Computed values

[DFT (PBEsol)] In2Ga4AlSb7 in Imm2, neutral Ga-on-In antisite, 28-atom cell, from the pure elements: energy of formation = -0.12 eV
[DFT (PBEsol)] intermetallic FeRh₄Co in Pmmm, neutral Co-on-Fe antisite, supercell size: 48 atoms, reference: pure elements (remark: doubtful): energy of formation = 0.13 eV
[DFT (PBEsol)] Tl₂SnTe₅ (thallium tin telluride) in Fmmm, neutral Te-on-Tl antisite (next to 12 Te and 2 Tl), supercell size: 32 atoms, reference: pure elements: energy of formation = 1.59 eV
[vdW-DF3-opt1] intermetallic CaRhCu₄ in F4̄3m, neutral Ca vacancy, supercell size: 24 atoms, reference: pure elements (remark: doubtful: it includes the strain energy of another functional's geometry): energy of formation = 3.43 eV
[optB88-vdW] Pb₄SnS₅ (lead tin sulfide) in C2/m, neutral Sn-on-Pb antisite (site 1 of 2), supercell size: 30 atoms, reference: pure elements (remark: doubtful: it includes the strain energy of another functional's geometry): energy of formation = 0.24 eV
[DFT (PBEsol)] double perovskite Ca2FeOsO6 in P21/c, neutral Os-on-Fe antisite, 40-atom cell, from the pure elements (remark: doubtful: the cells may be in different spin or electronic states, so their differences needn't come from the stated change): energy of formation = 2.10 eV
[DFT (PBEsol)] La₂Ni₄AgSi₃ (lanthanum nickel silver silicide) in P4̄m2, neutral Ni-on-La antisite, supercell size: 30 atoms, reference: pure elements: energy of formation = 3.45 eV
[HSE06 hybrid DFT] SnSc₄C₂Se in P6̄m2, neutral Sn-on-Se antisite, supercell size: 32 atoms, reference: pure elements (remark: doubtful: it includes the strain energy of another functional's geometry): energy of formation = 4.26 eV
[DFT-LDA] intermetallic Pt₂CuZn in P4/mmm, neutral Zn-on-Pt antisite, supercell size: 32 atoms, reference: pure elements: energy of formation = -0.18 eV
[MACE-MPA-0+D3(BJ) (machine-learned potential)] Pb₂ZrTiO₆ (lead zirconium titanium oxide) in P4mm, neutral O vacancy (next to 2 Ti), supercell size: 30 atoms, reference: pure elements: energy of formation = 4.83 eV
[r2SCAN+D3(BJ)] ThNAt in P4/nmm, neutral N vacancy, supercell size: 24 atoms, reference: pure elements: energy of formation = 5.16 eV
[DFT-LDA] intermetallic YRh₃Sn₂ in P6mm, neutral Rh-on-Sn antisite, supercell size: 36 atoms, reference: pure elements (remark: doubtful: it includes the strain energy of another functional's geometry): energy of formation = 2.34 eV
[DFT (PBEsol)] intermetallic Ba₄Mg₂RhCu in P6̄m2, neutral Rh-on-Mg antisite (next to 3 Cu), supercell size: 32 atoms, reference: pure elements (remark: doubtful): energy of formation = -0.69 eV
[r2SCAN-L] intermetallic HfPd₁₄Ag in P4/mmm, neutral Hf-on-Pd antisite (site 2 of 5), supercell size: 32 atoms, reference: pure elements (remark: doubtful: it includes the strain energy of another functional's geometry): energy of formation = -2.96 eV
[r2SCAN+SOC] Al₃Ga₃N₅P in Cm, neutral native Al interstitial, supercell size: 36 atoms, reference: pure elements: energy of formation = 4.64 eV
[optPBE-vdW] Zn₄SSeTe₂ in I4̄, neutral Te-on-S antisite, supercell size: 32 atoms, reference: pure elements (remark: doubtful: it includes the strain energy of another functional's geometry): energy of formation = 1.35 eV